Computed values

Crystal, Case, Theory, Distance between the central Ta and the leaving O [Å], Imag. freq. (abs. value) [cm⁻¹], Forming Ta–F bond distance [Å], Entering group–reaction centre–leaving group angle [degrees]
the first transition state in the aqueous cleavage of the Ta-O bond of TaO(OH)2-OTaO(OH)2 (a cluster model of Ta2O5) by HF, "no further explicit waters, etchant at 1 mol/L, a path on which the metal first binds the new group; at this point: Ta-F forms and H transfer", B3LYP-D4/C-PCM, 1.960, 102, 2.670, 79